crystal & symmetry & case & method & remark & surface energy [J/m^2] & experiment \\
\hline
O$_5$Ta$_2$ (010) & #59 & 19.7 Å film & PET-MAD-S 1.6 (machine-learned potential) & - & 0.8 & - \\
Nb3CN2 & Amm2 & (010) surface, 9.1 Å film & DFT-PBEsol & - & 3.4 & - \\
rutile (O$_2$Ti) & - & (001) face, 8.8 Å film & DFT-PBEsol & - & 1.2 & O2Ti (rutile, P42/mnm): mean surface energy = 2.2 J/m² (surface enthalpy) \\
SbSn (100) & #119 & 11.9 Å film & DFT-PBEsol & - & 0.4 & - \\
C$_2$Ca (001) & #63 & 11.9 Å film & DFT (LDA) & - & 1.8 & - \\
SnS & Pnma & (010) surface, 4.0 Å film & DFT-PBEsol & - & 0.3 & - \\
CoSe$_4$V$_2$ (010) & #12 & 5.0 Å film & DFT-r2SCAN & doubtful: it includes the strain energy of another functional's geometry & 0.4 & - \\
C$_4$HfNb$_2$V (11-20) & #160 & 7.9 Å film & DFT-PBEsol & doubtful: it includes the strain energy of another functional's geometry & 3.4 & - \\
CuInSe$_2$ (100) & #31 & 4.1 Å film & DFT-PBE & - & 0.2 & - \\
L12 In$_3$Sc (111) & - & 12.9 Å film & MACE-MPA-0 (machine-learned potential) & - & 0.6 & - \\
GeSc$_2$SeTe$_3$ (100) & #44 & 5.7 Å film & MACE-MPA-0 (machine-learned potential) & - & 0.1 & - \\
Au$_2$Ti (100) & #139 & 8.5 Å film & MACE-MPA-0 (machine-learned potential) & - & 1.6 & - \\